First-principles data

At the r2SCAN+rVV10 level, atomic H adsorbed on α-cristobalite SiO2(101) with 4.9 F per nm² (0.61 adsorbates per nm²) (remark: not checked against measurements) shows an Ead (negative values indicate attraction to the surface) of -0.08 eV and an adsorption energy relative to ½ H2 of 2.25 eV.

According to r²SCAN, an O atom (bonded to 1 In, 1 Ga and 2 Zn; to 1 In and 2 Zn without the defect; 3.94 Å from the defect) at interstitial H (charge -1; as a hydroxyl; nearest metals Ga at 2.5 Å, Ga at 2.5 Å, Ga at 2.8 Å, Ga at 2.9 Å and In at 3.0 Å) in non-crystalline InGaZnO4 (remark: such values missed their lab check; a learned potential made the glass; metals trap two of the electrons, and in HSE06 such forms are almost never as stable as charge +1; includes a lasting rearrangement of the glass) has a ¹⁷O quadrupolar coupling constant C_Q of -3.65 MHz and an electric-field-gradient (EFG) asymmetry η of 0.43.